Calculated properties

silicon on the carbon site near the interface of SiO2 with the polar faces of 4H-SiC (model 3), 6.4 Å into the 4H-SiC from interface 1, the Si face, (0001), of 4H-SiC against SiO2, at a site bonded to 4 Si / HSE06 (remark: one site in one model; this method missed its lab check) / transition level above valence band of 4H-SiC (+1/0) 0.36 eV / transition level below conduction band of 4H-SiC (+1/0) 2.77 eV / transition level above valence band of amorphous SiO2 (+1/0) 2.79 eV / transition level below conduction band of amorphous SiO2 (+1/0) 4.68 eV